Simulation summary

formula  space group  system  method  remark  ΔE$_{f}$ [eV per atom]  lab value
Nb2Cd3P4  P-43m  -  WC  doubtful: it includes the strain energy of another functional's geometry  -0.01  -
LiBaBi  P$\bar{6}$m2  -  DFT-r2SCAN  doubtful: it includes the strain energy of another functional's geometry  -0.94  -
alpha-quartz SiO$_{2}$  P3$_{1}$21  -  DFT-PBEsol  doubtful: it includes the strain energy of another functional's geometry  -2.88  formation enthalpy = -910.9 kJ/mol (low quartz (α-quartz), 298 K)
La$_{3}$YN$_{4}$  Pm$\bar{3}$m  -  AM05  doubtful: it includes the strain energy of another functional's geometry  -1.34  -
Pt$_{2}$Pd$_{6}$SiGe$_{7}$  Cm  -  DFT-PBE  doubtful: it includes the strain energy of another functional's geometry  -0.47  -
Bi$_{2}$SeTe$_{2}$  R3m  nanosheet, 1 layer  rev-vdW-DF2  -  -0.19  -
Sn$_{3}$Se$_{5}$S  R3  nanosheet, 1 layer  PBE+D3(BJ)  -  -0.31  -
YScInN$_{3}$  P3m1  -  DFT-r2SCAN  -  -1.33  -
In$_{5}$GaTe$_{6}$  -  nanosheet  DFT-PBEsol  -  -0.26  -
Lu2Si2O7  C2/m  -  SevenNet-l3i5 (machine-learned potential)  -  -3.28  -
WHf$_{2}$TiO$_{8}$  C222  -  DFT-r2SCAN  doubtful: it includes the strain energy of another functional's geometry  -3.19  -
CoCuAl$_{2}$  Pmc2$_{1}$  -  SevenNet-0 (machine-learned potential)  -  -0.40  -
Co$_{3}$Ni$_{3}$Sn$_{4}$S$_{4}$  Cm  -  DFT (LDA)  doubtful: it includes the strain energy of another functional's geometry  -0.52  -
Nb$_{3}$Au  Fm$\bar{3}$m  -  MACE-MPA-0 (machine-learned potential)  -  0.08  -
MnZrO$_{3}$  R3c  -  DFT-PBE  not the ground state  -2.57  -
LaPd$_{2}$Zn  P6$_{3}$/mmc  -  DFT-PBEsol  -  -0.72  -